{"compound": "tetragonal strontium gallium oxide Sr3Ga2O6", "space_group": "I4/mmm", "system": "Na-on-Sr substitution", "method": "derived from HSE06, and from the study of a defect (r²SCAN, against HSE06's band edges, with one trapped carrier's self-interaction removed)", "ΔE between dopant acceptor level E_A and nearest band edge [eV]": 0.59}
{"compound": "rhombohedral yttrium titanium sulfide YTi15S32", "space_group": "R-3m", "method": "r²SCANh", "theoretical E_g [eV]": 0.00}
{"compound": "GeMoO2", "space_group": "P-1", "system": "no spin", "method": "r2SCAN", "density ρ [g/cc]": 6.75, "cohesive energy (E_coh) [eV per atom]": 5.17, "DOS(E_F) [per eV per atom]": 0.359}
{"compound": "Ce2PI2", "space_group": "P-3m1", "system": "(0001) surface", "method": "r²SCAN+D4", "WF [eV]": 4.28}
{"compound": "cubic cadmium zinc sulfide CdZn3S4 (110) surface", "space_group": "P-43m", "method": "r²SCAN+rVV10", "γ_surf [J m-2]": 0.65}
{"compound": "tetragonal scandium zirconium nitride Sc4ZrN4 (001) surface", "space_group": "I4/m", "method": "r2SCAN", "WF [eV]": 2.57}
{"compound": "Pd2AuBi", "space_group": "P4/mmm", "system": "(111) surface", "method": "r²SCAN+rVV10", "γ_surf [J m-2]": 0.84}
{"compound": "monoclinic Ca-Pd-In compound Ca2PdIn3", "space_group": "Cm", "method": "r2SCAN", "density ρ [g/cc]": 5.85, "energy above the lowest-energy combination of other phases [meV/atom]": 31, "cohesive energy (E_coh) [eV per atom]": 3.23, "DOS(E_F) [per eV per atom]": 0.34}
{"compound": "monoclinic barium iridium oxide Ba2Ir3O8", "space_group": "C2/m", "method": "r2SCAN", "cell volume per atom [Å³ per atom]": 15.1}
{"compound": "Fe7Ti3O15", "space_group": "R-3", "method": "HSE06", "theoretical E_g [eV]": 1.29}
{"compound": "monoclinic calcium copper silicide CaCu2Si", "space_group": "P21/c", "method": "r2SCAN", "bulk modulus B_0 [GPa]": 86}
{"compound": "trigonal Mg3SeS2", "space_group": "P-3m1", "method": "r2SCAN", "net spin moment [μB/atom]": 0.00}
{"compound": "tetragonal magnesium mercury zinc sulfide Mg2HgZnS4", "space_group": "I-4", "method": "HSE06", "theoretical direct gap E_g^dir [eV]": 2.95, "theoretical band-gap energy (incl. SOC) [eV]": 2.92}
{"compound": "cubic lead lutetium oxide Pb2Lu2O7 (111) surface", "space_group": "Fd-3m", "method": "r2SCAN", "remark": "may be polar", "γ_surf [J m-2]": 0.94}
{"compound": "MoSe", "space_group": "P63/m", "system": "neutral Se vacancy, Se-rich", "method": "r2SCAN", "energy of formation [eV]": 2.47}
{"compound": "orthorhombic manganese iridium silicide MnIrSi", "space_group": "Pnma", "method": "r2SCAN", "Fermi velocity (RMS average) [10⁵ m/s]": 1.93, "plasma frequency along the a axis [eV]": 0.53, "b-axis plasma energy ħω_p [eV]": 0.50, "unscreened plasma frequency along c [eV]": 0.47}
{"compound": "rhombohedral In4CdAs4Se", "space_group": "R3m", "system": "neutral vacant Se site", "method": "r²SCAN+rVV10", "vacancy-induced change in total magnetic moment [μB]": 0.00}
{"compound": "chalcopyrite BeGeAs2", "method": "the study of doping limits (r²SCAN, against HSE06's band edges)", "depth of the n-type pinning level below the bottom of the conduction band [eV]": 0.136, "E_F − E_V at the p-type doping limit [eV]": -0.46}
{"compound": "Rb2Mo3O10", "space_group": "C2/c", "system": "(221) surface", "method": "r2SCAN", "remark": "perhaps lowered by a distortion", "γ_surf [J m-2]": 0.25}
{"compound": "Tl3GeTe3", "space_group": "P-1", "method": "r2SCAN", "bulk modulus B_0 [GPa]": 15}
{"compound": "tetragonal yttrium manganese germanide YMn2Ge2 (103) surface", "space_group": "I4/mmm", "system": "slab: large", "method": "RPBE", "RPBE ΔE_ads(*N) [eV]": 0.06, "RPBE ΔE_ads(*O) [eV]": -0.73, "nitrogen adsorption energy minus oxygen adsorption energy calculated with the RPBE functional [eV]": 0.794}
{"compound": "orthorhombic gallium aluminum antimonide GaAl4Sb5 (152) surface", "space_group": "Imm2", "method": "r²SCAN+rVV10", "γ_surf [J m-2]": 0.75}
{"compound": "HoThCo4", "space_group": "Pmmm", "method": "r2SCAN", "remark": "4f moments left out", "site magnetic moment (max.) [μB]": 1.69, "net magnetization [T]": 0.00, "magnitude of the spin polarisation P at the Fermi energy [%]": 0.00, "E(lowest non-FM order) − E(FM) [meV per magnetic atom]": -35}
{"compound": "monoclinic Sr-Pd-Bi compound SrPd2Bi2 (100) surface", "space_group": "P21/m", "method": "r2SCAN", "remark": "on (100), with the saddle 0.68 eV below the gas", "activation barrier E_a for dissociative adsorption of H2S(g) calculated with the r2SCAN functional [eV]": 0.00}